{"compound": "B2AsP", "space_group": "P3m1", "method": "DFT (r2SCAN)", "mass per unit volume [g/cc]": 4.18, "signed distance to the hull of all other phases (positive above) [meV per atom]": 49, "E_coh [eV atom⁻¹]": 4.92}
{"compound": "Ti2TaAu2B4", "space_group": "P-3m1", "method": "DFT (r2SCAN)", "mass per unit volume [g/cc]": 11.20, "signed distance to the hull of all other phases (positive above) [meV per atom]": 99, "E_coh [eV atom⁻¹]": 6.18, "electronic density of states at the Fermi level N(E_F) [per eV per atom]": 0.44}
{"compound": "BaSc8C4", "space_group": "P21/m", "method": "DFT (r2SCAN)", "mass per unit volume [g/cc]": 3.14, "E_coh [eV atom⁻¹]": 5.46, "electronic density of states at the Fermi level N(E_F) [per eV per atom]": 0.501}
{"compound": "LiGeSi3As4", "space_group": "P2/m", "method": "r²SCAN+rVV10", "mass per unit volume [g/cc]": 3.74, "signed distance to the hull of all other phases (positive above) [meV per atom]": 26, "E_coh [eV atom⁻¹]": 3.79}
{"compound": "SrCu2Si", "space_group": "Cmcm", "method": "DFT (r2SCAN)", "mass per unit volume [g/cc]": 5.30, "signed distance to the hull of all other phases (positive above) [meV per atom]": 81, "E_coh [eV atom⁻¹]": 3.80, "electronic density of states at the Fermi level N(E_F) [per eV per atom]": 0.46}
{"compound": "Mg14ZnSn", "space_group": "P-6m2", "method": "DFT (r2SCAN)", "mass per unit volume [g/cc]": 2.49, "signed distance to the hull of all other phases (positive above) [meV per atom]": 47, "E_coh [eV atom⁻¹]": 1.81, "electronic density of states at the Fermi level N(E_F) [per eV per atom]": 0.38}
{"compound": "Ti4TaN6", "space_group": "C2/m", "method": "DFT (r2SCAN)", "mass per unit volume [g/cc]": 6.70, "signed distance to the hull of all other phases (positive above) [meV per atom]": 47, "E_coh [eV atom⁻¹]": 6.73, "electronic density of states at the Fermi level N(E_F) [per eV per atom]": 0.34}
{"compound": "TiNiSi-type MnCoGe", "method": "DFT (r2SCAN)", "mass per unit volume [g/cc]": 7.96, "signed distance to the hull of all other phases (positive above) [meV per atom]": 21, "E_coh [eV atom⁻¹]": 4.17}
{"compound": "RbTaNb2O8", "space_group": "P2/c", "method": "r²SCAN+rVV10", "mass per unit volume [g/cc]": 5.71, "signed distance to the hull of all other phases (positive above) [meV per atom]": 36, "E_coh [eV atom⁻¹]": 6.70}
{"compound": "monazite-type yttrium phosphate", "method": "r²SCAN+rVV10", "mass per unit volume [g/cc]": 4.53, "signed distance to the hull of all other phases (positive above) [meV per atom]": 30, "E_coh [eV atom⁻¹]": 6.52, "expt.": "YPO4 (xenotime (zircon type), I41/amd): density = 4.307 g/cm³ (299 K, X-ray density, X-ray diffraction)"}
{"compound": "AlTaN2", "space_group": "P63/mmc", "method": "DFT (r2SCAN)", "mass per unit volume [g/cc]": 10.42, "signed distance to the hull of all other phases (positive above) [meV per atom]": 112, "E_coh [eV atom⁻¹]": 6.65}
{"compound": "Sr8Cu4(NO4)(AsO4)7", "space_group": "Pm", "method": "DFT (PBEsol)", "mass per unit volume [g/cc]": 4.29, "signed distance to the hull of all other phases (positive above) [meV per atom]": 67}
{"compound": "Zr3Ni5Pt4", "space_group": "C2/m", "method": "DFT (r2SCAN)", "mass per unit volume [g/cc]": 12.84, "E_coh [eV atom⁻¹]": 6.01, "electronic density of states at the Fermi level N(E_F) [per eV per atom]": 0.165}
{"compound": "Ba2Zn(BO3)2", "space_group": "R-3m", "method": "DFT (r2SCAN)", "mass per unit volume [g/cc]": 5.53, "signed distance to the hull of all other phases (positive above) [meV per atom]": 22, "E_coh [eV atom⁻¹]": 5.90}
{"compound": "K3Nb14Bi4", "space_group": "P4/mmm", "system": "no spin", "method": "r²SCAN+rVV10", "mass per unit volume [g/cc]": 6.47, "E_coh [eV atom⁻¹]": 5.20, "electronic density of states at the Fermi level N(E_F) [per eV per atom]": 0.691}
{"compound": "beryllium diboride", "space_group": "P-3m1", "method": "DFT (r2SCAN)", "mass per unit volume [g/cc]": 2.33, "E_coh [eV atom⁻¹]": 5.31, "electronic density of states at the Fermi level N(E_F) [per eV per atom]": 0.141, "expt.": "BeB2 (hexagonal, P6/mmm): density = 2.42 g/cm³ (theoretical density)"}